[MACE-MPA-0 (machine-learned potential)] ReMn2Ga (space group Fm-3m) (remark: without LO-TO splitting): highest-frequency Γ mode without LO–TO splitting = 240 cm-1
[revTPSS] Mn5Si3 (space group P63/mcm), -0.5% biaxial strain in the (0001) plane: calculated energy gap = 0.00 eV [measured: unstrained Mn5Si3 (P63/mcm): band gap = 0 eV (metallic, no gap)]
[PBEsol+D3] Ga2Al2Se3S (space group P3m1), at 4 GPa: calculated min. direct gap = 1.581 eV
[HSE06] RuFe3Al4 (space group P4/mmm) (remark: doubtful: it relaxed to a cell whose proportions differ from the given one's by over 8%): calculated energy gap = 0.00 eV
[r²SCAN+rVV10] RuBi4Br2 (space group I4/m), +1% biaxial strain in the (110) plane (remark: doubtful: the cells may differ in a second way, such as a distortion that only some of them made, so their differences needn't come from the stated change): calculated energy gap = 0.78 eV
[HSE06] CaNiSi2 (space group R-3m): bulk modulus = 89 GPa
[PET-OMat-S (machine-learned potential)] CoPtIr2Si5 (space group P3m1): wavenumber of the lowest-lying optical phonon at the Brillouin zone centre (negative if imaginary) = 41.10 cm-1
[PET-OMat-S (machine-learned potential)] GaAlBi2 (space group Pmm2), -1.5% biaxial strain in the (001) plane: volume per atom = 33.2 A^3/atom
[HSE06] Mo2S2SeTe, two-dimensional structure, +0.8% biaxial strain in its plane (remark: doubtful): electron affinity (EA) = 4.28 eV
[r2SCAN] YCoRuGe2 (space group I-4m2): cell length a = 4.075 Å, c-axis lattice parameter = 10.02 Å, theoretical density = 7.865 g/cm³, mean nearest-neighbour (NN) spacing = 2.531 Å
[HSE12s] Mg5RhZn (space group P4/mmm): calculated energy gap = 0.00 eV
[HSE06] Zr3TiSe8 (space group P-43m): formation energy per atom = -1.19 eV atom⁻¹